Calculated properties

V_O + N near the interface of a-SiO2 on a-InGaZnO4 (model 2), 1.8 Å into the amorphous SiO2 from interface 2
functional: HISS
remark: one site in one model; the same calculation in HSE06 missed its lab check
E(+3/+2) − E_V, with E_V of amorphous InGaZnO4: 1.03 eV
E(+2/+1) − E_V, with E_V of amorphous InGaZnO4: 1.50 eV
E(+1/0) − E_V, with E_V of amorphous InGaZnO4: 1.87 eV
E(0/-1) − E_V, with E_V of amorphous InGaZnO4: 2.82 eV

an O vacancy with added S near the interface of amorphous Al2O3 on amorphous InGaZnO4, 0.2 Å into the amorphous InGaZnO4 from interface 1
functional: HISS
remark: one site in one model; the glass itself may hold the carrier; includes a wider rearrangement of the stack; the same calculation in HSE06 missed its lab check
E(+4/+2) − E_V, with E_V of amorphous InGaZnO4: 2.70 eV